DFT results

1. tetragonal intermetallic Cs2PtZnBi2 (space group P-4m2, #115): r2SCAN+rVV10 magnetic moment 0.0 μ_B/atom
2. HfS3 (space group P21/m), no spin: r2SCAN+rVV10 ΔH_f -1.4 eV per atom
3. InGa2Sb3 (space group Cc): r2SCAN+rVV10 crystal density 5.65 g/cm³, energy above the lowest-energy combination of other phases 7 meV atom⁻¹, E_coh 3.05 eV per atom
4. rock-salt thorium nitride (space group Fm-3m, #225): r²SCAN crystal density 11.83 g/cm³, E_coh 7.09 eV per atom, density of states at the Fermi level 0.51 per eV per atom [experiment: density 11.9 g/cm³, cohesive energy 1426 kJ/mol (heats of formation)]
5. orthorhombic intermetallic BaPtSn2(170) surface (space group Cmcm, #63): r²SCAN E_surf 0.6 J/m^2
6. hexagonal Rb4Sc3O6 (rubidium scandium oxide) (space group P-62m, #189): r2SCAN+rVV10 calculated energy band gap 0.0 eV
7. Tl3Sb3O11 (space group R-3): r²SCAN volume per atom 13 A^3/atom
8. tetragonal intermetallic Ti15Ga5Sn4 (space group I4/mcm, #140): r²SCAN volume per atom 17 A^3/atom
9. MnRhPdGa (space group P21/m): r²SCAN crystal density 9.83 g/cm³, energy above the lowest-energy combination of other phases 6 meV atom⁻¹, E_coh 4.55 eV per atom, density of states at the Fermi level 0.18 per eV per atom
10. Ca4AlSi3 (space group P-1): r²SCAN mean energy for a set of vacant lattice sites 1.61 eV
11. NiSn3Sb4 (space group I-42m): HSE06+D3 crystal density 6.15 g/cm³, energy above the lowest-energy combination of other phases 181 meV atom⁻¹
12. IrTaO4 (space group P-421m): r²SCAN crystal density 10.69 g/cm³, energy above the lowest-energy combination of other phases 84 meV atom⁻¹, E_coh 6.48 eV per atom
13. tetragonal Zr2Ge (zirconium germanide) (space group I4/mcm, #140), O interstitial: r²SCAN Δμ_tot of the cell upon incorporation of a single O atom 0.00 Bohr magnetons
14. monoclinic Sc4NbC4 (scandium niobium carbide) (space group C2/m, #12): r²SCAN crystal density 4.30 g/cm³, energy above the lowest-energy combination of other phases 49 meV atom⁻¹, E_coh 6.53 eV per atom, density of states at the Fermi level 0.24 per eV per atom
15. triclinic Cs2Sc4S5 (cesium scandium sulfide) (space group P-1, #2): r2SCAN+rVV10 calculated energy band gap 0.0 eV
16. tetragonal intermetallic Cu2NiAl(111) surface (space group P4/mmm, #123), slab: large: r²SCAN hydrogen adsorption energy calculated with the r²SCAN functional -0.52 eV, r2SCAN-calculated adsorption energy E_ads for CH3 0.73 eV, E_ads(H) − E_ads(CH3) (r²SCAN) -1.25 eV
17. monoclinic intermetallic Ti2Ir2PtZn(11-2) surface (space group C2/m, #12): GGA-PBEsol E_surf 2.0 J/m^2
18. tetragonal Os4ThNa2Si2P2 (space group I4/mmm, #139): HSE06 calculated energy band gap 0.0 eV
19. Sn2W3O8 (space group R3m): HSEsol calculated smallest valence-to-conduction band separation at the same k-point 2.31 eV, calculated band gap in the presence of spin-orbit coupling 2.30 eV, crystal density 7.52 g/cm³, energy above the lowest-energy combination of other phases 25 meV atom⁻¹
20. hexagonal Li2ZnSi (lithium zinc silicide) (space group P63/mmc, #194): r²SCAN crystal density 2.86 g/cm³, energy above the lowest-energy combination of other phases -46 meV atom⁻¹, E_coh 2.64 eV per atom, density of states at the Fermi level 0.09 per eV per atom
21. Cu2Ge2Te3 (space group R-3m): r²SCAN crystal density 6.65 g/cm³, energy above the lowest-energy combination of other phases 138 meV atom⁻¹, E_coh 3.17 eV per atom
22. rhombohedral barium superoxide (space group R-3m, #166): r2SCAN+rVV10 average surface energy of the equilibrium crystal shape 0.38 J/m^2, relative area of the most exposed facet family in the Wulff construction 50 %, ECS flatness 1.35, particle elongation (Gibbs–Wulff construction) 1, sphericity (Wulff construction) 0.86, energy of formation for a particle 5 nanometres in size -1.259 eV per atom
23. tetragonal InHg7Cu16BiSi7Te32 (space group P-42m, #111): HSEsol volume per atom 28 A^3/atom
24. orthorhombic CaPdO3 (calcium palladium oxide) (space group Pnma, #62): HSE06 calculated energy band gap 1.6 eV
25. tetragonal CuLi2GeS4 (space group I-42m, #121): r²SCAN (remark: the magnetic order is undecided) site magnetic moment (max.) 0.40 Bohr magnetons, saturation magnetization 0.07 T, energy advantage of parallel spin alignment over the best alternative arrangement 2 meV per magnetic atom
26. AgTcO3 (space group R-3c), neutral O vacancy: r²SCAN net moment change per monovacancy (ΔM_vac) 0.20 Bohr magnetons
27. rhombohedral TcHg7Mg8Se8S8 (space group R3m, #160): r2SCAN+rVV10 site magnetic moment (max.) 3.12 Bohr magnetons, saturation magnetization 0.00 T, energy advantage of parallel spin alignment over the best alternative arrangement -41 meV per magnetic atom
28. tetragonal AlZnMgAgTe4 (space group I-4, #82): r²SCAN volume per atom 31 A^3/atom
29. cubic Cs2NaLaH6 (cesium sodium lanthanum hydride) (space group Fm-3m, #225): HSE06 volume per atom 22 A^3/atom
30. chalcopyrite Ga2AsP (space group I-42d), (102) surface: r²SCAN E_surf 0.8 J/m^2
31. hexagonal V4GaC3 (vanadium gallium carbide) (space group P63/mmc, #194): r²SCAN volume per atom 10 A^3/atom
32. rhombohedral intermetallic Zr2BeAl3(11-23) surface (space group R-3m, #166): r²SCAN E_surf 1.9 J/m^2